DFT results

amorphous In-Ga-Zn-O (In:Ga:Zn = 3:1:1), O atom (neighbours In at 2.11 Å (which has 6 O), In at 2.13 Å (6 O), In at 2.19 Å (6 O), In at 2.37 Å (6 O)), sample 3, generated by quenching, no defect introduced
functional: LAK ΔSCF on r²SCAN geometries
remark: not checked against measurements; a learned potential made the glass
O 1s core-level shift (CLS) from the mean O binding energy in the pristine film: -0.23 eV

amorphous phase of InGaZnO₄ (270 K/ps quench), Zn atom (bonded to 4 O; 3.69 Å from the defect) at an O vacancy holding one H (charge +1; as H on metal; the missing O was bonded to 2 In, 1 Ga and 1 Zn; nearest metals Ga at 1.8 Å, Zn at 2.2 Å, In at 2.6 Å, In at 2.8 Å and Ga at 3.3 Å)
functional: r²SCAN
remark: not checked against measurements; a learned potential made the glass; without the cell's charged background, about 0.2 eV higher per unit of positive charge; with the core hole its sign may differ
initial-state zinc 1s core-electron binding energy minus its mean value in the film without defects: 0.04 eV
Zn 1s binding energy shift without final-state effects, relative to the same atom in the absence of the defect: -0.26 eV

wurtzite AlN (space group P63mc), Sn on Al's site, charge -1, no free-carrier scattering, averaged over directions
functional: r²SCAN + T-matrix and Boltzmann transport
remark: this method missed its lab check on dopants that give free carriers; the defect's scattering is probably a little low; rough, as it's largely extrapolated to long waves
k_L (300 K, defect conc. 1e21 cm⁻³): 24.4 W/m·K

HfO₂ in the tetragonal P42/nmc phase with 6.25% titanium substitution on the cation sublattice, Hf₃₀Ti₂O₆₄ SQS supercell, one configuration, matched to the polar phase's (111) plane at +3% biaxial strain, own lowest-energy orientation
functional: DFT-LDA
remark: not checked against measurements; the tetragonal cell is distorted, and is tetragonal only on average
shortest edge length of the pseudo-cubic unit cell: 5.017 Å
intermediate pseudocubic lattice parameter: 5.046 Å
largest pseudocubic lattice parameter: 5.170 Å

amorphous In-Ga-Zn-O (In:Ga:Zn = 2:1:2), O atom (neighbours Ga at 1.93 Å (which has 5 O), Zn at 1.98 Å (5 O), Zn at 2.00 Å (4 O), In at 2.13 Å (6 O)), defect-free, melt-quenched sample 2, broadened by 1 eV, energy scale aligned to the experimental peak of ZnO
functional: LAK with a full core hole on r²SCAN geometries
remark: such values missed their lab check; a learned potential made the glass
O K-edge XANES onset energy at σ = 0.25 Mb: 532.48 eV
center of gravity of the O K-edge absorption from 528 to 548 eV: 538.83 eV
position of the 1st of 3 absorption peaks at the O K edge: 534.9 eV
O K-edge absorption peak energy (2nd of 3 peaks): 537.9 eV
O K-edge XANES peak position (peak 3 of 3): 541.2 eV

Σ51 (117)[1-10] symmetric tilt grain boundary in fcc Ir
functional: r²SCAN
remark: this method missed its lab check
grain boundary energy: 1.728 J/m²
area-normalized excess volume: 0.33 Å

lutetium-doped Hf₀.₅Zr₀.₅O₂ in the polar Pca2_1 phase, Lu on 12.5% of cation sites with compensating V_O on 3.12% of O sites, σ = 0, Hf₁₄Zr₁₄Lu₄O₆₂ SQS (one configuration), monodomain, direction 1 = longest axis, direction 3 = +P defined from the fluorite structure
functional: r²SCAN
remark: not checked against measurements
elastic modulus C44: 74 GPa
elastic modulus C55: 59 GPa
elastic modulus C66: 97 GPa

Pt (space group Fm3̄m), under (111)[112̄] shear, all other stress components relaxed
functional: r²SCAN
remark: a lower, probably false magnetic state was set aside; so low a stress is rough, and there may be a later peak; run without spin, though a magnetic state lies lower at the highest stress; sensitive to the electronic smearing
true stress in shear at 1.4% strain: 0.56 GPa
true stress in shear at 2.4% strain: 0.85 GPa
true stress in shear at 3% strain: 0.95 GPa
true stress in shear at 3.5% strain: 1.02 GPa
true stress in shear at 4.4% strain: 1.07 GPa
true stress in shear at 5.2% strain: 1.05 GPa

bare W(110), C atom (in C8H10O2Ru; bonded to O and Ru, and to 3 W of the surface) of the adsorbed product of the step Ru(dmbd)(CO)3 → Ru(dmbd)(CO)2* + CO* (dmbd = 2,3-dimethylbutadiene), coverage 0.88 per nm²
functional: r²SCAN ΔSCF on r²SCAN+rVV10 geometries
remark: not checked against measurements; the product may have lower forms
chemical shift ΔE_b of the C 1s photoelectron line, aligned to vacuum by adding the pre-adsorption work function and referred to C attached to O and Ru in gas-phase Ru(dmbd)(CO)₃: -3.57 eV
initial-state part of the C 1s shift (relative to C bonded to O and Ru in gaseous Ru(dmbd)(CO)3, after adding the adsorbate-free surface's work function): -0.15 eV
final-state (screening) part of the C 1s shift (relative to C bonded to O and Ru in gaseous Ru(dmbd)(CO)3, after adding the adsorbate-free surface's work function): -3.42 eV

bixbyite In₂O₃, gallium-vacancy pair (Ga_In–V_In), charge 0, spin 1/2, on the In site with 6 O at a mean 2.19 Å and the In site with 6 O at a mean 2.19 Å, about C1 symmetry, nucleus: In with 6 O at 2.13 to 2.44 Å, 3.28 Å from the atom with the most spin
functional: DD-PBE0 on HSE06 geometries
remark: the isotropic part lacks core polarization
isotropic hyperfine coupling constant a_iso for ¹¹⁵In: -31.8 MHz
axial hyperfine parameter b for indium-115 (with A∥ = a + 2b): 0.76 MHz

amorphous In-Ga-Zn oxide (In:Ga:Zn = 4:2:3), O atom (bonded to 3 In and 1 Zn at 2.10 to 2.17 Å), defect-free, quenched sample 3
functional: r²SCAN with semicore states
remark: such values missed their lab check; a learned potential made the glass
NQCC C_Q for ¹⁷O: 2.73 MHz

wurtzite CdSe, interstitial molybdenum atom (Moᵢ)
functional: r²SCAN+rVV10 with HSE06 band edges
remark: a lower state may be missing; a further charge may be stable
highest stable charge state: 3 e
lowest thermodynamically stable charge state: 0.00 e